First-principles data

With PBE0-D3(BJ) on r2SCAN+rVV10 geometries, we obtain for the reaction Hf-O + HCl → Hf-Cl + H-O of one molecule with one Hf-O bond in glassy HfSiO4 (for one reaction site picked to give a low-energy transition state, where O joining 1 Si and 1 Hf at 164° is displaced from Hf bonded to 6 O, breaking a 2 Å bond) (remark: the same calculation in r2SCAN+rVV10 missed its lab check on reaction energies; a learned potential made the glass; other bonds change too; the search is unsure in glasses with a metal; the molecule falls apart with no barrier; the attacked bond doesn't fully break) an overall reaction energy from the free gas molecule and guest-free glass to the product (negative if downhill) of -0.97 eV.